Calculated properties

crystal, space group, functional, incompressibility [GPa]
NbTe4, #130, r2SCAN+rVV10, 42
Ta2Nb3Al, Cmmm, r2SCAN, 176
BaSrAl4O8, Imm2, r2SCAN, 91
Y2ScAg, #44, r2SCAN, 54
Ba5Au2Sn, #140, r2SCAN, 24
Cr4AlGeC2, P-6m2, r2SCAN, 164
Ca4ScZn5, #123, r2SCAN, 43
CuC2NH2Br, #2, r2SCAN+rVV10, 20